compound & symmetry & method & volume [Å³ per atom] \\
\hline
Nb$_{2}$PdS$_{3}$Se$_{3}$ & #8 & r2SCAN+D3(BJ) & 21 \\
Mg4Ru2AlIn & C2/m & PBEsol & 18 \\
ZnCd$_{2}$Te$_{3}$ & #9 & HSE06 & 33 \\
Mo2TaNbAs6 & Cm & PBEsol & 18 \\
ordered Mg$_{0.2}$Zn$_{0.8}$Se$_{0.8}$Te$_{0.2}$ & #8 & PBEsol & 24 \\
AuPt & #59 & LDA & 16 \\
PdAuCu2Sn2 & Imma & PBEsol & 17 \\
Al$_{4}$Ga$_{3}$Ba$_{2}$Si & #115 & MACE-MPA-0 (machine-learned potential) & 23 \\
Al$_{2}$S$_{2}$Se & #12 & r2SCAN+D3(BJ) & 21 \\
WNb$_{2}$Se$_{4}$S$_{2}$ & #8 & rVV10 & 22 \\
BaPbHf2O6 & Imm2 & r2SCAN & 14 \\
Sc2Zr2Ti3MnP4 & Cmm2 & PBEsol & 16 \\